DFT results

Crystal & Symmetry & Case & Method & Remark & Average electron effective mass [mₑ] & experiment \\
\hline
Cu2HPO4 & P1 & - & PBEsol & - & 0.80 & - \\
orthorhombic PbAg2SnS4 (lead silver tin sulfide) & I222 & - & r²SCAN & - & 0.44 & - \\
monoclinic In3GaAl2As6 (indium gallium aluminum arsenide) & Cm & - & TPSS & - & 0.04 & - \\
monoclinic In3AlP3As & Cm & (010)-plane biaxial strain: -1.2% & PBEsol & - & 0.08 & - \\
Lu2Ni2O7 & Fd-3m & - & HISS & - & 0.80 & - \\
orthorhombic CTe2 (carbon ditelluride) & Pnma & - & r2SCAN+D3(BJ) & - & 0.87 & - \\
15R-zinc monosulfide & R3m & uniaxial [0001] strain of +1.5%, laterally clamped & vdW-DF-C09 & - & 0.16 & unstrained ZnS (phase not stated): electron mass 0.28 m_e (300 K) \\
Ag2CdSiS4 & I-42m & - & PBEsol & - & 0.17 & - \\
cubic Zr3TiO8 (zirconium titanium oxide) & P-43m & pressure: 5 GPa & PBEsol & doubtful: two programs disagree under PBEsol & 1.88 & - \\
YLuH2O2S2 & Pm & - & PBEsol & - & 1.47 & - \\
AgAu3In4O8 & Imm2 & - & mBJ & - & 0.47 & - \\
SnPtS4 & P-4m2 & - & PBEsol & - & 0.55 & - \\